Calculated properties

Task: estimate the r2SCAN result for CsCl-type TiTc.
Answer: shear modulus 73 GPa and Young's modulus 196 GPa

Q: What does r2SCAN+rVV10 give for MgGa₂SiAs₄ [I4̄2m, tetragonal]?
A: The shear modulus is 39 GPa and the Young's modulus is 99 GPa.

Task: estimate the r2SCAN result for Ca₁₅Ge₈SiO₃₂ [P1, triclinic].
Answer: shear modulus 43 GPa and Young's modulus 110 GPa

Q: What does r2SCAN give for Ti₂Fe₃Al [P6₃/mmc, hexagonal]?
A: The shear modulus is 86 GPa and the Young's modulus is 214 GPa.